Calculated properties

tetragonal (P4mm) PbZr₀.₅Ti₀.₅O₃(001) sandwiched between short-circuited Ir(001) electrodes, t = 17 cation planes, (Zr,Ti)O₂ at both ends, ordered alloy, fcc Ir electrode adopting the film lattice, abrupt interfaces, monodomain / RPBE on r²SCAN+rVV10 geometries (remark: the same calculation in HSE06 missed its lab check; carriers spilled into the film in r2SCAN+rVV10, so barriers and fields reflect a pinned band edge, not the interface) / electron barrier (interface that the polarization points away from) 0.98 eV / electron barrier (interface that the polarization points toward) -0.15 eV / hole barrier (interface that the polarization points away from) 1.53 eV / hole barrier (interface that the polarization points toward) 2.65 eV
a shorted capacitor of polar (Pca21) Hf0.5Zr0.5O2 (001) between O-ended RuO2(100) electrodes, 8 cation planes thick, ordered alloy, rutile RuO2 strained to fit the film, abrupt single-domain model, polarization counted from cubic fluorite, with 1/2 O added for each outermost cation at its top interface, polarized away from the top interface / PBEsol with a finer k-mesh on r²SCAN+rVV10 geometries (remark: the same calculation in HSE06 missed its lab check; sensitive to spin; the film became distorted at an interface) / electron barrier (interface that the polarization points away from) 3.58 eV / electron barrier (interface that the polarization points toward) 1.87 eV / hole barrier (interface that the polarization points away from) 0.47 eV / hole barrier (interface that the polarization points toward) 2.18 eV